Calculated properties

LDA+SOC gives Ti2TaVSi4 (Pmmm) (uniaxially strained by +1.5% along [010]) an electronic DOS in a window of about ±0.2 eV centered on the Fermi energy of 0.540 states/eV per atom. PBEsol gives BeGeAs2 (R3m) a heat of formation of -0.11 eV atom⁻¹. PBE+rVV10L gives LuNaSSe (I41md) (uniaxially strained by +1% along [110]) a calculated band gap of 1.92 eV. PBEsol predicts that a sheet of Hf3S5Se (-0.75% biaxial strain in its plane) has a conduction-band effective mass of 0.36 m_e. PBEsol gives Ca3ZrCAs2 (P-6m2) an electronic DOS in a window of about ±0.2 eV centered on the Fermi energy of 0.432 states/eV per atom. GLLB-SC gives TlCl (Cmcm) (-0.5% biaxial strain in the (100) plane) a hole effective mass (harmonic mean over directions) of 0.528 m_e. In the lab, unstrained TlCl (Pm-3m) shows a hole mass of 0.98 m_e (along perpendicular to [100], polaron mass, X point, perpendicular to 100, cyclotron resonance). PBE+U predicts that Ti2Mn3O8 (Cmce) has a unit cell dimension a of 6.327 angstrom, a b lattice parameter of 11.78 angstrom and a unit-cell parameter c of 8.391 angstrom. PBE gives TeMoO6 (P4/mbm) (at 20 GPa) (remark: doubtful) a hole effective mass (harmonic mean over directions) of 1.919 m_e. PBEsol+U gives Ge2ZrTiO6 (I4mm) a calculated smallest direct gap of 2.733 eV. PBEsol predicts that ordered Mg0.5Zn0.5Se (P63mc) (at 8 gigapascals) has a calculated smallest direct gap of 1.950 eV. PET-OMAD-S (machine-learned potential) gives SrAu2 (P6/mmm) a heat of formation of -0.66 eV atom⁻¹. PBEsol gives KRbAu2O4 (Amm2) (-1% isotropic strain within the (001) plane) a unit-cell parameter c of 12.13 angstrom, a calculated density of 5.947 g/cm³, a minimum distance from Rb to its nearest neighbors of 2.730 angstrom, a longest Rb bond length in the first coordination shell of 2.892 angstrom and an ε_⊥ (normal to the (001) plane) of 0.784 %.